[HSE06] wurtzite GaN, Mn–vacancy defect pair (Mn_{Ga}–V_{Ga}), charge +1, spin 2, about C1 symmetry, nucleus: Mn with 4 N at 1.68 to 1.86 Å, part of the defect and with the most spin (remark: transition-metal guests' couplings missed their lab check; a state with opposed spins is lower; the ground state is unsure; the orbital term is left out, and may be large): isotropic hyperfine constant a of ⁵⁵Mn = -39.6 MHz, A_aniso(⁵⁵Mn) (A∥ = A_iso + 2A_aniso) = -18.4 MHz